Computed values

ZrTaAlC (P-3m1) by r2SCAN -> mass density 8.209 g/cm3, mean nearest-neighbour (NN) spacing 2.394 angstrom, cell length a 3.198 angstrom, cell parameter along the c axis 14.21 angstrom, shortest interatomic distance involving Al 2.884 angstrom
ZrNiSi<sub>4</sub> (R-3m) by r2SCAN -> mass density 4.648 g/cm3, mean nearest-neighbour (NN) spacing 2.377 angstrom, cell length a 3.694 angstrom, cell parameter along the c axis 23.79 angstrom, average distance from the Zr site to its 8 nearest neighbors 2.777 angstrom
MgCd<sub>3</sub>Se<sub>4</sub> (P3m1) by r2SCAN -> mass density 4.981 g/cm3, mean nearest-neighbour (NN) spacing 2.626 angstrom, cell length a 4.311 angstrom, cell parameter along the c axis 14.03 angstrom, average distance from the Se site to its 4 nearest neighbors 2.637 angstrom
NiCu2Ag (P2/m) by PBEsol -> mass density 9.784 g/cm3, mean nearest-neighbour (NN) spacing 2.573 angstrom, cell length a 4.459 angstrom, b 2.633 angstrom, cell parameter along the c axis 8.639 angstrom, interaxial angle β in the conventional cell 100.6 °
Mg<sub>4</sub>Zn<sub>2</sub>S<sub>3</sub>Se<sub>3</sub> (P3m1) by PBEsol -> mass density 3.362 g/cm3, mean nearest-neighbour (NN) spacing 2.439 angstrom, cell length a 4.026 angstrom, cell parameter along the c axis 19.74 angstrom, average distance from the Mg site to its 4 nearest neighbors 2.489 angstrom
Ge4Se3S (Pm) by r²SCAN+rVV10 -> mass density 5.045 g/cm3, mean nearest-neighbour (NN) spacing 2.505 angstrom, cell length a 4.521 angstrom, b 3.754 angstrom, cell parameter along the c axis 10.85 angstrom, interaxial angle β in the conventional cell 90.33 °
SnGeC (F222) by r2SCAN -> mass density 5.972 g/cm3, mean nearest-neighbour (NN) spacing 2.214 angstrom, average nearest-neighbor distance around Ge (CN = 2) 2.006 angstrom, average nearest-neighbor distance around Sn (CN = 2) 2.631 angstrom
Zn<sub>2</sub>GeO<sub>4</sub> (Cmc2<sub>1</sub>) by r2SCAN -> mass density 6.595 g/cm3, mean nearest-neighbour (NN) spacing 1.928 angstrom, cell length a 2.862 angstrom, b 9.719 angstrom, cell parameter along the c axis 9.682 angstrom, average nearest-neighbor distance around Zn (CN = 4) 2.074 angstrom [expt.: Zn2GeO4 (R-3): density = 4.823 g/cm³]
ZrMo<sub>3</sub>CN<sub>3</sub> (Amm2) by r2SCAN -> mass density 8.414 g/cm3, mean nearest-neighbour (NN) spacing 2.135 angstrom, cell length a 3.018 angstrom, b 8.575 angstrom, cell parameter along the c axis 6.605 angstrom, average distance from the Mo site to its 6 nearest neighbors 2.203 angstrom
Pb<sub>3</sub>MgS<sub>4</sub> (R-3m) by HSE06 -> mass density 6.622 g/cm3, mean nearest-neighbour (NN) spacing 2.863 angstrom, cell length a 4.072 angstrom, cell parameter along the c axis 40.56 angstrom, average distance from the Mg site to its 6 nearest neighbors 2.718 angstrom
K<sub>2</sub>PdBr<sub>4</sub> (I4/mmm) by HSE06 -> mass density 3.374 g/cm3, mean nearest-neighbour (NN) spacing 2.734 angstrom, cell length a 7.530 angstrom, cell parameter along the c axis 8.754 angstrom, average nearest-neighbor distance around K (CN = 8) 3.453 angstrom [expt.: K2PdBr4 (P4/mmm): density = 3.559 g/cm³]
Cu3Ni2 (C2/m) by PBEsol -> mass density 9.362 g/cm3, mean nearest-neighbour (NN) spacing 2.398 angstrom, cell length a 11.45 angstrom, b 3.998 angstrom, cell parameter along the c axis 2.423 angstrom, interaxial angle β in the conventional cell 100.0 °
BaAu2GeSe4 (I222) by r2SCAN -> mass density 6.711 g/cm3, mean nearest-neighbour (NN) spacing 2.530 angstrom, cell length a 6.699 angstrom, b 8.097 angstrom, cell parameter along the c axis 8.391 angstrom, average distance from the Ge site to its 4 nearest neighbors 2.388 angstrom
Se<sub>2</sub>Te (C2) by HSE06+D3 -> mass density 5.155 g/cm3, mean nearest-neighbour (NN) spacing 2.439 angstrom, cell length a 8.063 angstrom, b 4.391 angstrom, cell parameter along the c axis 5.198 angstrom, interaxial angle β in the conventional cell 91.45 °
ScInAuAl (Pmmm) by r2SCAN -> mass density 8.415 g/cm3, mean nearest-neighbour (NN) spacing 2.990 angstrom, cell length a 4.224 angstrom, b 4.232 angstrom, cell parameter along the c axis 4.236 angstrom, average distance from the Au site to its 12 nearest neighbors 2.992 angstrom
Pb<sub>3</sub>Si<sub>2</sub>C<sub>3</sub> (Fmm2) by r2SCAN -> mass density 7.517 g/cm3, mean nearest-neighbour (NN) spacing 2.088 angstrom, cell length a 6.236 angstrom, b 7.590 angstrom, cell parameter along the c axis 13.33 angstrom, average distance from the Pb site to its 4 nearest neighbors 2.820 angstrom
In<sub>3</sub>BP<sub>4</sub> (Amm2) by r2SCAN -> mass density 4.537 g/cm3, mean nearest-neighbour (NN) spacing 2.274 angstrom, cell length a 3.944 angstrom, b 7.886 angstrom, cell parameter along the c axis 11.28 angstrom, average distance from the In site to its 4 nearest neighbors 2.524 angstrom
GaAlNAs (Cc) by r2SCAN -> mass density 4.865 g/cm3, mean nearest-neighbour (NN) spacing 2.071 angstrom, cell length a 7.165 angstrom, b 7.159 angstrom, cell parameter along the c axis 6.062 angstrom, interaxial angle β in the conventional cell 125.4 °
TaVSe<sub>5</sub> (P-1) by PBEsol -> mass density 7.049 g/cm3, mean nearest-neighbour (NN) spacing 2.434 angstrom, cell length a 5.789 angstrom, b 7.152 angstrom, cell parameter along the c axis 7.903 angstrom, mean radius of the first coordination shell around the selenium site 2.484 angstrom
Rb<sub>3</sub>TlIn<sub>4</sub>Se<sub>4</sub> (Cm) by PBEsol -> mass density 5.297 g/cm3, mean nearest-neighbour (NN) spacing 2.946 angstrom, cell length a 8.034 angstrom, b 10.65 angstrom, cell parameter along the c axis 9.291 angstrom, interaxial angle β in the conventional cell 102.9 °
CdZnPb<sub>2</sub>As<sub>4</sub> (I-4) by r2SCAN -> mass density 6.545 g/cm3, mean nearest-neighbour (NN) spacing 2.559 angstrom, cell length a 6.074 angstrom, cell parameter along the c axis 12.27 angstrom, average distance from the As site to its 4 nearest neighbors 2.643 angstrom
Au (Im-3m) by r2SCAN -> mass density 18.52 g/cm3, mean nearest-neighbour (NN) spacing 2.842 angstrom, cell length a 3.281 angstrom, shortest interatomic distance involving Au 2.842 angstrom [expt.: Au (Fm-3m): density = 19.32 g/cm³ (cast)]
Ba<sub>2</sub>TiPdO<sub>6</sub> (Fm-3m) by r2SCAN -> mass density 6.800 g/cm3, mean nearest-neighbour (NN) spacing 2.151 angstrom, cell length a 8.004 angstrom, average distance from the Ti site to its 6 nearest neighbors 1.974 angstrom
ZrTaMn<sub>2</sub> (Cmmm) by r2SCAN -> mass density 10.53 g/cm3, mean nearest-neighbour (NN) spacing 2.668 angstrom, average nearest-neighbor distance around Zr (CN = 8) 2.747 angstrom
Rh<sub>2</sub>B<sub>3</sub> (P6<sub>3</sub>/mmc) by r2SCAN -> mass density 8.119 g/cm3, mean nearest-neighbour (NN) spacing 2.072 angstrom, cell length a 3.026 angstrom, cell parameter along the c axis 12.29 angstrom, average distance from the Rh site to its 7 nearest neighbors 2.186 angstrom
RhNbO4 (I41md) by r2SCAN -> mass density 6.415 g/cm3, mean nearest-neighbour (NN) spacing 1.962 angstrom, cell length a 6.701 angstrom, cell parameter along the c axis 5.990 angstrom, average distance from the Nb site to its 6 nearest neighbors 1.995 angstrom
Co<sub>2</sub>Ni<sub>2</sub>GePb (P4mm) by PBEsol -> mass density 10.59 g/cm3, mean nearest-neighbour (NN) spacing 2.386 angstrom, cell length a 3.543 angstrom, cell parameter along the c axis 6.433 angstrom, average distance from the Pb site to its 9 nearest neighbors 2.616 angstrom
Ta<sub>2</sub>NbIn (P4/mmm) by PBEsol -> mass density 12.86 g/cm3, mean nearest-neighbour (NN) spacing 2.848 angstrom, cell length a 3.412 angstrom, cell parameter along the c axis 6.317 angstrom, average distance from the Ta site to its 14 nearest neighbors 3.075 angstrom
In<sub>2</sub>Al<sub>2</sub>P<sub>3</sub>As (Cmm2) by HSE06 -> mass density 3.981 g/cm3, mean nearest-neighbour (NN) spacing 2.440 angstrom, cell length a 8.086 angstrom, b 8.114 angstrom, cell parameter along the c axis 5.740 angstrom, average nearest-neighbor distance around Al (CN = 4) 2.412 angstrom
ZrSeS (Cm) by r²SCAN+D3(BJ) -> mass density 4.554 g/cm3, mean nearest-neighbour (NN) spacing 2.603 angstrom, cell length a 25.20 angstrom, b 3.732 angstrom, cell parameter along the c axis 6.451 angstrom, interaxial angle β in the conventional cell 103.5 °
NiAl<sub>4</sub>Ga (P4/mmm) by r2SCAN -> mass density 3.990 g/cm3, mean nearest-neighbour (NN) spacing 2.463 angstrom, cell length a 4.047 angstrom, cell parameter along the c axis 6.006 angstrom, average distance from the Ga site to its 8 nearest neighbors 2.613 angstrom
SrAlGaS<sub>4</sub> (I222) by HSE06 -> mass density 3.117 g/cm3, mean nearest-neighbour (NN) spacing 2.393 angstrom, cell length a 5.935 angstrom, b 7.457 angstrom, cell parameter along the c axis 7.524 angstrom, average nearest-neighbor distance around Al (CN = 4) 2.260 angstrom